{"compound": "BeMgP₄Sn₂", "space_group": "I-4, tetragonal", "method": "PBEsol, with HSE06's band energies", "weighted electron mobility, the mobility times the density-of-states mass to the power 3/2 [cm²/(V s)]": 180, "electron mobility along c, where the crystal is tetragonal, trigonal or hexagonal [cm²/(V s)]": 340}
{"compound": "anatase (O₂Ti)", "method": "PBEsol, with HSE06's band energies", "weighted electron mobility, the mobility times the density-of-states mass to the power 3/2 [cm²/(V s)]": 140, "weighted hole mobility, the mobility times the density-of-states mass to the power 3/2 [cm²/(V s)]": 170, "hole mobility in the basal plane, where the crystal is tetragonal, trigonal or hexagonal [cm²/(V s)]": 17, "electron mobility along c, where the crystal is tetragonal, trigonal or hexagonal [cm²/(V s)]": 39, "ambipolar mobility [cm²/(V s)]": 38}
{"compound": "PtS", "space_group": "P42/mmc", "method": "PBEsol, with HSE06's band energies", "weighted electron mobility, the mobility times the density-of-states mass to the power 3/2 [cm²/(V s)]": 340, "weighted hole mobility, the mobility times the density-of-states mass to the power 3/2 [cm²/(V s)]": 250, "hole mobility in the basal plane, where the crystal is tetragonal, trigonal or hexagonal [cm²/(V s)]": 440, "electron mobility along c, where the crystal is tetragonal, trigonal or hexagonal [cm²/(V s)]": 580, "ambipolar mobility [cm²/(V s)]": 370}
{"compound": "Cd3ZnTe4", "space_group": "I-42m", "method": "PBEsol, with HSE06's band energies", "weighted electron mobility, the mobility times the density-of-states mass to the power 3/2 [cm²/(V s)]": 51, "weighted hole mobility, the mobility times the density-of-states mass to the power 3/2 [cm²/(V s)]": 67, "hole mobility in the basal plane, where the crystal is tetragonal, trigonal or hexagonal [cm²/(V s)]": 140, "electron mobility along c, where the crystal is tetragonal, trigonal or hexagonal [cm²/(V s)]": 1400, "ambipolar mobility [cm²/(V s)]": 256}
{"compound": "Ag₂AlBSe₄", "space_group": "I-4, tetragonal", "method": "PBEsol, with HSE06's band energies", "weighted electron mobility, the mobility times the density-of-states mass to the power 3/2 [cm²/(V s)]": 43, "electron mobility along c, where the crystal is tetragonal, trigonal or hexagonal [cm²/(V s)]": 740}